## CaAl₂P₂ (P6₃/mmc, no. 194)
HSE results
computed direct band gap: 2.46 eV
computed E_gap with SO coupling: 0.85 eV